Calculated properties

compound	space group	system	theory	share of the bulk's bonds lost in the ideal cut (bonds of up to 3.37 Å) [%]	share of undercoordinated atoms in the ideal cut [%]
titanium monoaluminide (TiAl)	P4/mmm	freestanding [110]-oriented nanowire, 0.93 nm in diameter,, indices of the four-atom cell, 12 atoms per repeat, as Al6Ti6	DFT-r2SCAN	28	75